Computed values

* interstitial-type O defect near the boundary of a SiO2 layer on Si3N4, 2.4 Å into the amorphous Si3N4 from interface 1, bonded to 2 Si at charge 0, bonded to 2 Si at charge -2: TASK (remark: one site in one model; the same calculation in HSE06 missed its lab check) effective correlation energy U_eff at charge state -1 -0.60 eV
* nitrogen-on-oxygen substitutional defect in InGaZnO4 (amorphous, low density, 5.53 g/cm³), at an O site originally bonded to Ga at 1.83 Å, Zn at 1.98 Å, In at 2.16 Å, Zn at 2.49 Å: HISS (remark: a learned potential made the glass; not checked against measurements, and a related check on crystals missed; a single hole may be bound too weakly; one site in one model) effective electron–electron correlation energy U 1.20 eV
* an O vacancy near the interface of Al2O3 on 4H-SiC(0001), 2.9 Å into the amorphous Al2O3 from interface 1, the Si face, (0001), of 4H-SiC against Al2O3, at a site bonded to 3 Al: TASK (remark: one site in one model; includes a wider rearrangement of the stack; not converged with the cell's size; a lower structure may be missing; the same calculation in HSE06 missed its lab check) effective correlation energy U_eff at charge state +1 -1.40 eV
* an O vacancy near the interface of amorphous Al2O3 on β-Ga2O3(-201), 1.9 Å into the amorphous Al2O3 from interface 2, at a site bonded to 3 Al: TASK (remark: one site in one model; a lower structure may be missing; the same calculation in HSE06 missed its lab check) effective correlation energy U_eff at charge state +1 -1.27 eV
* O vacancy near the interface of Hf0.5Zr0.5O2/SiO2 on Si(001), 0.1 Å into the amorphous Hf0.5Zr0.5O2 from interface 3, the second interface of SiO2 with Hf0.5Zr0.5O2, at a site bonded to 1 Si + 1 Zr: HISS (remark: one site in one model; a lower structure may be missing; the same calculation in HSE06 missed its lab check) effective correlation energy U_eff at charge state +1 -1.60 eV
* H interstitial near the interfaces of a HfO2/SiO2/Si(110) gate stack, 1.7 Å into the amorphous HfO2 from interface 3, the second interface of SiO2 with HfO2, bonded to 1 O at charge +1, bonded to 2 Hf at charge -1: TASK (remark: one site in one model; the same calculation in HSE06 missed its lab check) effective correlation energy U_eff at charge state 0 -4.39 eV
* Si vacancy near the HfO2/Si(001) interface, 1.7 Å into the Si from interface 1, the upper (001) face of Si against HfO2, at a site bonded to 4 Si: r2SCAN (remark: one site in one model; includes a wider rearrangement of the stack; not converged with the cell's size; the same calculation in HSE06 missed its lab check) effective correlation energy U_eff at charge state +1 0.82 eV, effective correlation energy U_eff at charge state 0 -0.33 eV
* interstitial H near the interface of SiO2 on the polar faces of 4H-SiC, 1.5 Å into the amorphous SiO2 from interface 2, the C face, (000-1), of 4H-SiC against SiO2, bonded to 2 O at charge +1, bonded to 1 O at charge -1: r2SCAN (remark: one site in one model; includes a wider rearrangement of the stack; the H stays a proton, with its electrons on the stack's own atoms; not converged with the cell's size; its depth differs with its charge; the same calculation in HSE06 missed its lab check) effective correlation energy U_eff at charge state 0 -0.64 eV
* interstitial O2 in amorphous In-Zn-O (In:Zn = 1:2), at a site beside a void where it rests at charge 0 as a triplet O2 molecule, with O bonded to In at 2.62 Å, and O bonded to no metal: HSE06 (relaxed in HSE06) (remark: a learned potential made the glass; not checked against measurements, and a related check on crystals missed; one site in one model) effective electron–electron correlation energy U 0.30 eV
* extra O atom at an interstitial site near the amorphous Al2O3/amorphous InGaZnO4 interface, 2.3 Å into the amorphous InGaZnO4 from interface 1, bonded to 2 O at charge +2, bonded to 2 Ga + 1 Zn at charge -2: HSE06 (remark: one site in one model; includes a wider rearrangement of the stack; the defect moves or rebonds away from this site; this method missed its lab check) effective correlation energy U_eff at charge state +1 -0.28 eV
* interstitial oxygen in amorphous indium gallium zinc oxide (In:Ga:Zn = 2:1:3), at a site where it rests at charge 0 as a peroxide ion, with O bonded to Zn at 1.95 Å, Zn at 2.13 Å, In at 2.24 Å, and O bonded to Zn at 2.02 Å, Ga at 2.16 Å, Zn at 2.47 Å: r2SCAN (remark: a learned potential made the glass; not checked against measurements, and a related check on crystals missed; a single hole may be bound too weakly; one site in one model; includes a lasting rearrangement of the glass; a lower form of another sort isn't counted) effective electron–electron correlation energy U -0.85 eV
* nitrogen-on-oxygen substitutional defect in amorphous indium-gallium-zinc oxide (In:Ga:Zn molar ratio of 4:2:3), at an O site originally bonded to Ga at 1.83 Å, Zn at 2.03 Å, In at 2.18 Å: DD-PBE0 (remark: a learned potential made the glass; not checked against measurements, and a related check on crystals missed; a single hole may be bound too weakly; one site in one model) effective electron–electron correlation energy U 0.36 eV
* N on O's site in amorphous In-Ga-Zn oxide (In:Ga:Zn = 1:3:2), at an O site originally bonded to Ga at 1.82 Å, Ga at 1.83 Å, Zn at 1.99 Å: HSE06 (relaxed in HSE06) (remark: a learned potential made the glass; not checked against measurements, and a related check on crystals missed; one site in one model) effective electron–electron correlation energy U 0.02 eV
* Si vacancy near the Si3N4/Si(001) interface, 3.8 Å into the Si from interface 2, at a site bonded to 4 Si: HSE06 (remark: one site in one model; includes a wider rearrangement of the stack; not converged with the cell's size; this method missed its lab check) effective correlation energy U_eff at charge state 0 0.72 eV
* an O vacancy near the interface of amorphous SiO2 on β-Ga2O3(-201), 1.4 Å into the amorphous SiO2 from interface 1, at a site bonded to 2 Si: r2SCAN (remark: one site in one model; not converged with the cell's size; the same calculation in HSE06 missed its lab check) effective correlation energy U_eff at charge state +1 -1.24 eV
* interstitial O2 molecule in a-InGaZnO of composition In:Ga:Zn = 4:1:1, at a site beside a void where it rests at charge 0 as a triplet O2 molecule, with O bonded to no metal, and O bonded to In at 2.48 Å: HISS (remark: a learned potential made the glass; not checked against measurements, and a related check on crystals missed; one site in one model; includes a lasting rearrangement of the glass) effective electron–electron correlation energy U 0.37 eV